Cu(P(CH3)3)(acac) adsorbed on Al-terminated θ-CuAl2(001), acac: acetylacetonate by rev-vdW-DF2 (remark: a bond is so stretched that an adsorbate may be little more than its pieces) -> adsorption-induced change in zero-point energy -0.01 eV, Bader net charge Q_ads -2.99 e, work-function difference between the surface with and without the adsorbate, one adsorbate per 1.83 nm² -0.79 eV, highest harmonic wavenumber of the adsorbate 3067 cm-1